Calculated properties

compound; space group; functional; result
RbKNbF6; P-31c; DFT (r2SCAN); magnetisation μ_0M 0.066 T
AlNi4Ca2Ge3; P-4m2, No. 115; DFT (r2SCAN); "Ge 4p electron count per atom (filled states) 3.3; band center ε_4p − E_F of occupied Ge states -3.27 eV"
GaPtTm; Pnma, No. 62; DFT (r2SCAN); "electric field gradient V_zz at Ga 8.59 ×10²¹ V/m²; EFG asymmetry parameter η at the Ga site 0.16; unsigned quadrupole coupling constant (QCC) of Ga 35.5 MHz; highest-frequency Ga NQR line 17.8 MHz"
Ti4Mg2O9; P-3c1, No. 165; r2SCAN+U; "modulus of rigidity 90.2 GPa; modulus of elasticity 234 GPa; Poisson's ratio 0.30; ρ 4.13 g/cc; K 191 GPa; elastic anisotropy index Aᵁ 0.14"